Computed values

## strontium hexahydroxocuprate(II) (#14)
DFT-HSE06 results
computed lowest direct bandgap: 4.43 eV

## CoZr2B3 (#65)
the learned potential PET-OMATPES, at its own relaxed structure and not DFT's results
volume V after geometry optimisation with a machine-learned force field: 11.88 A^3/atom
formation energy ΔE_f with structures relaxed and evaluated by a machine-learned interatomic potential: -0.675 eV/atom
ML-potential decomposition energy (negative if stable, all structures relaxed with the same potential): 197 meV/atom

## Y3O3N (#221)
DFT-r2SCAN results
density: 5.22 g cm⁻³
energy above the convex hull of competing phases: 293 meV/atom
E_coh per atom: 6.70 eV/atom

## Ag2RbAs (#141)
HSEsol results
computed lowest direct bandgap: 1.02 eV
density: 4.79 g cm⁻³
energy above the convex hull of competing phases: 137 meV/atom

## YCoC2H (#38)
DFT-r2SCAN results
E_f: -0.37 eV/atom

## NiCaO3 (#186), spin polarization neglected
DFT-r2SCAN results
density: 4.34 g cm⁻³
E_coh per atom: 4.92 eV/atom

## Cs2KCu3F12 (C2/m)
DFT-r2SCAN results
average volume per atom: 15.7 A^3/atom

## uranium dioxide (#36)
r2SCAN+U results
remark: the magnetic order is undecided
magnetization M: 0.67 μ_B/atom